Computed values

crystal & symmetry & system & functional & remark & result \\
\hline
alpha-SnO & P4/nmm & interstitial H, charge +1 & r2SCAN meta-GGA & such values missed their lab check, which had only other elements & Sn 3d binding-energy shift from the defect-free crystal in the initial-state approximation (average of 3 atoms 2.5 Å from the defect center) 0.19 eV; initial-state Sn 3d core-level binding energy shift relative to the pristine crystal for an atom 2.6 Å from the defect center 0.30 eV; Sn 3d binding-energy shift from the defect-free crystal in the initial-state approximation (average of 2 atoms 3.3 Å from the defect center) 0.17 eV; initial-state Sn 3d core-level binding energy shift relative to the pristine crystal for an atom 3.8 Å from the defect center 0.11 eV; initial-state Sn 3d core-level binding energy shift relative to the pristine crystal for an atom 4.1 Å from the defect center 0.41 eV \\
rutile SnO$_2$ & - & O-site F, defect charge of +1 & r2SCAN meta-GGA & such values missed their lab check, which had only other elements & initial-state Sn 3d BE shift vs. pristine bulk (one atom at 2.2 Å from the defect center, lower-valued of 2 distinct environments there) 0.65 eV; tin 3d initial-state chemical shift in binding energy, referenced to the perfect lattice and averaged over the 2 atoms in the higher-valued of 2 distinct sets lying 2.2 Å from the centre of the defect 0.74 eV \\